Sc2CoAs (P21/m)
functional: DFT-r2SCAN
quadrupole coupling size (As): 31.8 MHz
highest NQR line (As): 16.7 MHz

PdLaSbO₆ (P3̄1c, No. 163)
functional: DFT-r2SCAN
quadrupole coupling size (Sb): 63.3 MHz
highest NQR line (Sb): 19.0 MHz
field gradient Vzz (O): -11.0 ×10²¹ V/m²
field gradient's asymmetry (O): 0.73
quadrupole coupling size (O): 6.79 MHz
highest NQR line (O): 1.88 MHz

AlPtSc₂S (P4/nmm, No. 129)
functional: DFT-r2SCAN
quadrupole coupling size (S): 3.78 MHz
highest NQR line (S): 1.89 MHz

ZrPdZn (Cmcm)
functional: DFT-r2SCAN
quadrupole coupling size (Pd): 94.0 MHz
highest NQR line (Pd): 27.3 MHz
field gradient Vzz (Zn): 5.16 ×10²¹ V/m²
field gradient's asymmetry (Zn): 0.47
quadrupole coupling size (Zn): 15.2 MHz
highest NQR line (Zn): 4.40 MHz